Relaxed structures from a DFT study of the In vacancy at the In core of the 30° Shockley partial in InP (F-43m)

They can include metastable forms and reference structures, such as a clean host or a free molecule. Learned potentials proposed many of the starting structures, and made any amorphous part.

The defect in the dipole's cell (In287P288, charge +1), relaxed in r2SCAN:
575
Lattice="22.3452 -20.4671 0.9988 21.172 20.4671 -0.9253 0 0 16.707" pbc="T T T"
P 13.002 9.788 -0.387
In 15.428 10.638 -0.277
In 29.917 10.626 -0.343
P 15.453 13.205 -0.268
P 17.895 6.394 -0.214
P 25.15 6.373 -0.165
In 20.314 7.234 -0.174
In 27.552 7.228 -0.217
P 20.281 9.79 -0.207
P 27.515 9.78 -0.248
In 22.695 10.634 -0.199
P 22.693 13.191 -0.178
In 17.881 14.045 -0.196
In 25.1 14.039 -0.208
P 22.826 2.97 -0.067
In 17.973 3.842 -0.133
In 25.229 3.819 -0.071
P 17.951 16.606 -0.125
P 25.123 16.594 -0.136
In 20.377 17.475 -0.093
P 13.525 -0.478 0.144
P 20.577 -0.421 0.075
P 27.844 -0.443 0.132
In 15.865 0.445 0.05
In 22.993 0.419 0.092
P 18.307 -3.822 0.213
P 25.589 -3.834 0.237
In 20.716 -2.974 0.191
In 30.214 0.471 0.167
In 13.55 -3.033 0.291
In 28.012 -3 0.305
P 30.524 -7.236 0.421
P 32.968 -3.761 0.444
In 11.176 -6.566 0.473
In 32.944 -6.351 0.523
P 11.226 -4.05 0.486
P 8.74 -7.296 0.61
In 6.342 -3.008 0.724
In 35.427 -2.989 0.798
P 6.382 -0.444 0.858
P 42.925 -0.43 1.043
In 4.047 0.469 0.966
P 35.726 -0.437 1.111
In 40.532 0.444 1.086
P 4.401 3.003 1.223
In 6.856 3.831 1.295
P 6.918 6.387 1.42
In 35.993 3.909 1.504
P 35.983 6.454 1.542
P 9.969 -0.635 1.624
In 9.357 7.2 1.625
P 11.893 2.922 1.722
In 31.156 7.275 1.742
P 31.138 9.822 1.734
In 11.789 10.669 1.684
P 33.581 3.147 1.795
P 14.245 6.384 1.777
P 16.649 9.794 1.823
In 26.31 10.631 1.847
In 14.304 3.827 1.857
P 21.527 6.383 1.923
P 28.769 6.391 1.865
In 16.668 7.235 1.863
In 23.939 7.228 1.92
P 23.903 9.784 1.888
In 19.07 10.639 1.879
P 19.084 13.199 1.898
P 26.302 13.187 1.866
In 21.5 14.049 1.918
In 33.659 0.653 2.015
P 19.192 2.982 1.978
P 26.447 2.966 2.022
In 21.605 3.828 2.006
In 28.835 3.838 1.988
P 21.556 16.608 1.993
In 23.969 17.472 1.978
In 12.241 0.41 2.144
P 19.52 -17.47 2.25
In 21.933 -16.612 2.213
P 16.962 -0.42 2.198
P 24.245 -0.428 2.186
In 19.366 0.433 2.161
In 26.662 0.419 2.235
P 22.005 -14.054 2.314
In 24.422 -13.205 2.33
In 22.004 -6.38 2.35
P 21.946 -3.824 2.283
In 17.109 -2.974 2.306
In 24.36 -2.982 2.312
P 31.426 -0.417 2.303
In 17.214 -13.174 2.378
P 17.208 -10.623 2.412
P 24.447 -10.644 2.371
In 19.618 -9.779 2.368
In 26.868 -9.801 2.426
P 19.592 -7.224 2.358
P 26.865 -7.238 2.405
In 14.755 -6.397 2.441
P 14.714 -3.84 2.406
P 29.26 -3.823 2.416
In 29.286 -6.388 2.493
In 9.96 -3.101 2.467
In 31.695 -2.981 2.518
P 31.724 -10.691 2.578
In 12.375 -9.809 2.556
P 12.358 -7.261 2.598
P 34.151 -7.221 2.639
In 7.533 -6.439 2.705
In 36.584 -6.394 2.814
P 7.556 -3.887 2.762
In 7.813 0.429 2.792
P 36.636 -3.836 2.891
In 39.083 -3.01 2.966
P 2.953 -0.435 3.072
In 0.561 0.44 3.112
P 39.356 -0.459 3.152
In 36.99 0.406 3.303
P 8.132 2.928 3.369
P 37.119 2.989 3.562
In 10.591 3.722 3.748
P 10.583 6.306 3.736
In 34.774 7.284 3.653
P 32.367 6.471 3.812
In 12.999 7.211 3.847
P 13.003 9.785 3.788
In 29.927 10.66 3.83
P 27.525 9.797 3.926
In 15.426 10.641 3.902
P 15.449 13.206 3.907
P 15.532 2.974 3.984
In 17.958 3.824 4.048
In 32.423 3.933 3.996
P 17.889 6.382 3.965
P 25.155 6.383 4.008
In 20.309 7.229 4.005
In 27.558 7.242 3.955
P 20.284 9.788 3.971
In 22.699 10.638 3.978
P 22.709 13.199 3.998
In 17.873 14.05 3.987
In 25.12 14.055 3.968
P 25.183 16.618 4.04
P 22.828 2.975 4.103
P 30.052 2.99 4.059
In 25.229 3.828 4.095
P 17.93 16.608 4.063
In 20.353 17.464 4.089
P 20.604 -0.429 4.238
In 15.671 0.43 4.248
In 23.001 0.424 4.245
P 23.124 -17.472 4.299
In 25.546 -16.612 4.318
P 27.932 -0.407 4.332
In 18.325 -16.602 4.359
P 25.625 -14.055 4.423
P 18.4 -14.044 4.45
In 20.806 -13.192 4.411
P 23.221 -7.227 4.444
In 18.383 -6.385 4.449
P 18.327 -3.831 4.387
P 25.596 -3.824 4.412
In 20.73 -2.981 4.365
P 13.228 -0.431 4.37
In 28.05 -13.212 4.5
P 20.82 -10.633 4.453
P 28.088 -10.649 4.525
In 16.005 -9.788 4.513
In 23.235 -9.786 4.456
P 15.98 -7.237 4.511
In 25.642 -6.384 4.483
In 13.478 -2.981 4.473
In 28.016 -2.965 4.487
In 30.377 0.469 4.516
P 13.604 -10.643 4.606
In 30.514 -9.802 4.645
P 30.528 -7.23 4.595
P 32.973 -3.733 4.643
In 11.114 -6.352 4.66
In 32.937 -6.305 4.701
P 11.058 -3.761 4.679
P 8.734 -7.255 4.787
In 6.43 -3.001 4.894
In 35.417 -2.793 4.924
P 6.722 -0.44 4.986
P 35.316 -0.247 5.065
In 4.272 0.427 5.115
P 42.864 -0.443 5.245
In 40.478 0.43 5.293
P 4.438 2.982 5.391
In 6.879 3.814 5.454
In 35.806 3.902 5.635
P 6.93 6.377 5.583
P 35.972 6.451 5.714
In 9.361 7.202 5.793
P 33.573 2.774 5.882
P 11.845 2.888 5.929
In 31.151 7.3 5.902
P 31.133 9.842 5.908
In 11.792 10.671 5.854
In 14.278 3.797 6.046
P 14.232 6.361 5.958
P 28.765 6.4 6.036
In 16.658 7.223 6.039
P 16.646 9.786 5.998
In 26.31 10.627 6.022
P 26.297 13.181 6.049
In 28.82 3.841 6.123
P 21.53 6.381 6.099
In 23.941 7.226 6.094
P 23.903 9.781 6.064
In 19.068 10.635 6.055
P 19.086 13.196 6.072
In 21.503 14.049 6.091
In 23.974 17.479 6.137
P 19.197 2.981 6.151
P 26.429 2.969 6.19
In 21.608 3.827 6.178
P 21.561 16.608 6.162
P 16.981 -0.429 6.297
In 19.378 0.431 6.298
In 26.593 0.414 6.343
P 19.521 -17.48 6.424
In 21.925 -16.609 6.395
P 24.194 -0.438 6.353
P 22.001 -14.052 6.492
In 17.2 -13.182 6.547
In 24.415 -13.195 6.508
P 24.446 -10.637 6.547
In 19.613 -9.783 6.547
P 19.587 -7.228 6.542
In 21.999 -6.386 6.529
P 14.715 -3.848 6.532
P 21.938 -3.831 6.467
In 17.108 -2.981 6.462
In 24.352 -2.99 6.483
P 17.205 -10.628 6.596
In 26.869 -9.794 6.604
P 26.871 -7.232 6.581
In 14.761 -6.402 6.597
P 29.282 -3.808 6.581
P 31.788 -0.247 6.554
In 12.109 0.404 6.566
P 31.727 -10.69 6.749
In 12.376 -9.812 6.687
P 12.361 -7.265 6.687
In 29.294 -6.37 6.661
In 31.671 -2.786 6.652
P 34.154 -7.222 6.798
In 7.529 -6.453 6.899
In 9.927 -3.099 6.909
In 36.574 -6.359 6.966
P 7.528 -3.905 6.985
P 36.614 -3.79 7.007
In 39.054 -2.965 7.138
In 36.701 0.474 7.139
P 2.978 -0.425 7.169
In 0.578 0.438 7.242
In 7.677 0.445 7.219
P 39.148 -0.401 7.307
P 8.089 2.964 7.571
P 9.932 -0.626 7.736
P 37.076 2.99 7.652
In 32.399 3.907 7.803
In 34.754 7.305 7.799
In 10.561 3.743 7.944
P 10.575 6.322 7.914
P 32.357 6.457 7.966
In 12.997 7.216 8.023
P 13.004 9.79 7.96
In 29.915 10.635 8.014
P 17.897 6.394 8.14
In 27.551 7.233 8.124
P 20.283 9.788 8.147
P 27.514 9.785 8.106
In 15.426 10.654 8.069
P 15.445 13.224 8.063
In 25.103 14.037 8.147
P 15.562 2.979 8.158
P 30.032 2.984 8.201
In 17.975 3.841 8.221
P 25.149 6.376 8.187
In 20.316 7.232 8.18
In 22.698 10.632 8.155
P 22.696 13.189 8.176
In 17.873 14.063 8.151
P 17.935 16.627 8.215
P 25.125 16.593 8.219
In 30.133 0.402 8.326
P 22.816 2.97 8.283
In 25.218 3.82 8.266
In 20.365 17.482 8.256
P 20.561 -0.424 8.423
In 15.868 0.446 8.404
In 22.971 0.418 8.426
P 23.132 -17.475 8.468
In 18.3 -16.619 8.507
In 25.556 -16.615 8.479
In 20.712 -2.978 8.542
P 13.528 -0.476 8.498
P 27.76 -0.454 8.469
P 18.387 -14.06 8.618
P 25.627 -14.058 8.589
In 20.794 -13.203 8.586
P 20.815 -10.645 8.629
In 23.229 -9.798 8.634
P 23.214 -7.241 8.621
In 18.368 -6.38 8.626
P 18.303 -3.824 8.566
P 25.576 -3.845 8.587
In 13.552 -3.031 8.646
In 27.996 -3.001 8.627
In 28.056 -13.225 8.667
P 28.087 -10.66 8.698
In 15.987 -9.782 8.686
P 15.959 -7.227 8.692
In 25.631 -6.401 8.655
P 13.575 -10.61 8.784
In 30.513 -9.812 8.818
P 30.522 -7.238 8.767
In 11.178 -6.564 8.829
P 11.228 -4.048 8.841
P 32.955 -3.763 8.761
In 32.938 -6.341 8.861
P 8.741 -7.289 8.968
In 6.345 -3.009 9.079
In 35.396 -2.99 9.113
P 6.385 -0.445 9.214
In 4.049 0.468 9.322
P 35.668 -0.421 9.363
P 42.859 -0.42 9.391
In 40.438 0.437 9.394
P 4.404 3.001 9.579
In 6.857 3.83 9.65
In 33.457 0.653 9.738
In 35.949 3.905 9.753
P 6.918 6.386 9.773
P 35.965 6.448 9.865
P 9.973 -0.635 9.98
P 33.53 3.137 9.995
In 9.357 7.199 9.978
In 11.792 10.66 10.033
P 11.895 2.922 10.076
P 14.245 6.385 10.13
In 31.153 7.271 10.063
P 31.137 9.819 10.089
In 14.306 3.827 10.211
P 28.762 6.398 10.213
In 16.668 7.239 10.214
P 16.647 9.8 10.169
P 23.904 9.782 10.243
In 19.069 10.643 10.229
In 26.312 10.63 10.202
P 19.081 13.205 10.241
P 26.304 13.186 10.223
P 19.193 2.98 10.333
In 28.816 3.844 10.252
P 21.529 6.381 10.279
In 23.94 7.226 10.273
In 21.499 14.052 10.268
P 21.553 16.612 10.339
In 23.967 17.473 10.328
P 26.43 2.973 10.367
In 21.605 3.825 10.361
P 24.187 -0.44 10.533
P 31.36 -0.439 10.538
In 12.245 0.411 10.499
In 19.368 0.431 10.518
In 26.58 0.424 10.538
P 19.501 -17.48 10.583
In 21.918 -16.619 10.56
P 21.935 -3.833 10.637
P 16.963 -0.421 10.554
P 21.997 -14.061 10.665
In 17.201 -13.183 10.711
In 24.415 -13.211 10.682
P 24.442 -10.651 10.724
In 19.61 -9.787 10.717
P 19.585 -7.232 10.711
In 21.997 -6.388 10.701
In 17.109 -2.975 10.66
In 24.348 -2.993 10.657
P 17.2 -10.632 10.761
In 26.864 -9.808 10.777
P 26.859 -7.246 10.756
In 14.755 -6.398 10.794
In 29.282 -6.4 10.836
P 14.714 -3.842 10.76
P 29.249 -3.835 10.752
In 9.962 -3.101 10.823
In 31.679 -2.984 10.808
P 31.724 -10.692 10.928
In 12.374 -9.812 10.906
P 12.358 -7.263 10.954
P 34.155 -7.23 10.974
In 7.535 -6.44 11.065
P 7.558 -3.888 11.119
In 7.816 0.429 11.146
In 36.586 -6.401 11.154
P 36.634 -3.829 11.212
In 39.079 -2.998 11.312
P 2.935 -0.432 11.419
In 0.538 0.439 11.445
P 39.257 -0.434 11.5
In 36.893 0.491 11.489
P 8.134 2.927 11.724
P 37.084 3.022 11.849
In 34.781 7.268 11.979
In 10.592 3.722 12.102
In 32.338 3.921 12.126
P 10.583 6.306 12.089
P 32.368 6.454 12.147
P 13.003 9.784 12.141
In 13 7.209 12.201
In 29.931 10.649 12.188
P 15.533 2.974 12.339
P 17.889 6.383 12.317
In 27.557 7.24 12.304
P 20.282 9.789 12.321
P 27.527 9.794 12.284
In 15.427 10.638 12.251
In 22.697 10.639 12.331
P 15.449 13.206 12.254
P 22.707 13.2 12.349
In 17.875 14.047 12.333
In 25.119 14.056 12.321
P 29.998 3.001 12.379
In 17.959 3.824 12.403
In 25.229 3.829 12.448
P 25.156 6.383 12.366
In 20.308 7.23 12.357
P 17.932 16.61 12.402
P 25.181 16.618 12.391
In 20.358 17.468 12.437
P 22.829 2.974 12.462
P 23.115 -17.474 12.646
P 27.803 -0.45 12.647
P 20.602 -0.431 12.6
In 15.673 0.429 12.604
In 22.997 0.423 12.613
In 30.163 0.469 12.61
In 18.33 -16.605 12.685
In 25.541 -16.615 12.669
P 18.325 -3.835 12.742
In 20.728 -2.984 12.721
P 13.23 -0.432 12.725
P 25.62 -14.058 12.775
P 18.385 -14.048 12.793
In 20.798 -13.198 12.759
P 20.812 -10.64 12.805
In 23.228 -9.795 12.808
P 23.212 -7.236 12.797
In 18.38 -6.389 12.802
In 25.632 -6.4 12.833
P 25.578 -3.84 12.764
In 13.479 -2.983 12.827
In 28 -3.006 12.816
In 28.047 -13.216 12.852
P 28.084 -10.653 12.878
In 16.001 -9.795 12.862
P 15.976 -7.244 12.865
P 30.522 -7.238 12.946
P 13.601 -10.659 12.957
In 30.512 -9.813 12.997
In 11.115 -6.356 13.016
In 32.944 -6.361 13.043
P 11.06 -3.765 13.034
P 32.963 -3.769 12.957
P 8.736 -7.264 13.145
In 6.428 -3.001 13.247
In 35.416 -3.008 13.31
P 6.717 -0.439 13.336
In 4.267 0.428 13.459
P 35.703 -0.434 13.601
P 42.846 -0.437 13.584
In 40.462 0.445 13.613
P 4.435 2.982 13.741
In 6.877 3.813 13.806
P 6.928 6.376 13.936
In 35.98 3.934 13.982
P 35.976 6.467 14.068
In 9.36 7.199 14.147
In 33.555 0.664 14.191
P 33.562 3.15 14.244
In 11.792 10.66 14.211
P 11.844 2.888 14.283
P 14.231 6.362 14.313
In 31.16 7.264 14.259
P 16.644 9.785 14.35
P 31.14 9.811 14.262
In 14.277 3.797 14.4
P 28.767 6.397 14.394
In 16.657 7.222 14.391
P 23.901 9.782 14.418
In 19.067 10.633 14.406
In 26.308 10.625 14.377
P 19.085 13.195 14.42
P 26.295 13.179 14.403
In 21.502 14.049 14.442
P 19.2 2.981 14.507
P 26.434 2.966 14.55
In 21.611 3.827 14.537
In 28.813 3.849 14.479
P 21.529 6.382 14.453
In 23.939 7.226 14.45
P 21.561 16.609 14.51
In 23.974 17.48 14.487
In 21.92 -16.609 14.741
P 16.983 -0.43 14.654
P 24.209 -0.436 14.721
In 19.381 0.431 14.66
In 26.61 0.418 14.735
P 19.503 -17.471 14.768
P 21.994 -14.053 14.842
P 21.94 -3.829 14.823
In 17.108 -2.982 14.817
In 24.354 -2.991 14.842
P 31.399 -0.432 14.757
In 17.216 -13.174 14.901
In 24.411 -13.198 14.86
P 17.204 -10.624 14.949
P 24.442 -10.64 14.9
In 19.615 -9.782 14.901
P 19.587 -7.227 14.896
P 26.861 -7.24 14.934
In 22 -6.386 14.883
P 14.714 -3.853 14.887
P 29.253 -3.833 14.936
In 12.108 0.404 14.919
In 12.379 -9.825 15.041
In 26.865 -9.803 14.958
P 12.362 -7.277 15.041
In 14.76 -6.407 14.951
In 29.286 -6.402 15.019
In 31.683 -2.999 15.013
P 31.724 -10.692 15.104
P 34.156 -7.229 15.16
In 7.527 -6.454 15.252
In 36.59 -6.408 15.342
P 7.526 -3.906 15.338
In 9.925 -3.1 15.262
P 36.64 -3.837 15.407
In 39.086 -3.004 15.501
P 2.98 -0.424 15.514
In 0.583 0.442 15.579
In 7.673 0.445 15.569
P 39.284 -0.441 15.701
In 36.927 0.49 15.754
P 8.088 2.963 15.924
P 9.929 -0.626 16.086
P 37.103 3.023 16.055
In 34.78 7.299 16.186
In 10.559 3.742 16.297
P 10.573 6.32 16.268
P 32.375 6.455 16.342
In 32.366 3.918 16.406
In 12.995 7.214 16.378
P 15.561 2.979 16.511
P 30.019 2.998 16.579
P 23.128 -17.471 16.815
In 25.555 -16.614 16.829
In 18.345 -16.601 16.882
P 25.627 -14.057 16.941
In 20.805 -13.195 16.943
P 18.394 -14.046 16.979
In 28.056 -13.225 17.02
P 20.82 -10.638 16.984
In 15.991 -9.781 17.045
In 23.234 -9.791 16.989
P 15.961 -7.227 17.047
P 23.22 -7.233 16.975
In 18.37 -6.378 16.982
In 25.638 -6.393 17.013
P 28.087 -10.659 17.053
P 13.579 -10.618 17.141
In 30.514 -9.813 17.176
